With PBEsol, we obtain for Li3H3ICl2Br3 (Cm) a volume of 23.3 Å³ per atom.
With PBEsol, we obtain for rock-salt beryllium telluride a formation energy of 0.10 eV per atom.
With HSE06, we obtain for strontium orthosilicate (I4/mmm, tetragonal) (on the lattice of Ca2SiO4) a calculated band gap of 5.73 eV.
Calculations on RbPbTlBr6 (P312) with r²SCAN yield a lattice constant a of 7.578 Å, a lattice constant c of 7.323 Å, a density of 4.452 g/cm³, a mean distance to the nearest neighbour of 2.884 Å, a shortest distance from Tl to its first shell of neighbours of 2.780 Å and a longest distance from Tl to its first shell of neighbours of 2.780 Å.
With MACE-MPA-0 (machine-learned potential), we obtain for CsLiMgO2 (C2/m, monoclinic) a lowest optical phonon at the zone centre (negative if imaginary) of 34.52 cm⁻¹.
With r²SCAN, we obtain for cadmium hafnate (Cmcm, orthorhombic) (on the lattice of CaHfO3) (remark: without LO-TO splitting) a highest zone-center phonon of 694 cm⁻¹.
With r²SCAN, we obtain for Br6CaIn2Pb (R3, rhombohedral) (+1.5% uniaxial strain along [0001]) a static dielectric constant of 17.5.
With PBEsol, we obtain for Ba2BrP (R-3m, rhombohedral) (remark: doubtful) a hole mass (harmonic mean over directions) of 1.222 m_e.